Simulation summary

RPBE run on NiSi (space group Pmmn) finished: calculated VBM–CBM gap = 0.00 eV; vs lab value: NiSi (Pnma): band gap = 0 eV (metallic, no gap)
DFT (PBEsol) run on Pt2CuAl (space group P4/mmm) finished: density of electronic states g(E) within roughly 0.4 eV on either side of the Fermi level = 0.218 states/eV per atom
MS2 run on ZrNb5CN5 (space group P3m1), O substituting for N (site 5 of 5), 20% O finished: density of electronic states g(E) within roughly 0.4 eV on either side of the Fermi level = 0.270 states/eV per atom
PBE+D3(BJ) run on ordered SnS1.5Se0.5 (space group P3m1), I_S (site 3 of 3), site fraction 1/12 finished: substitution energy E_sub = 0.34 eV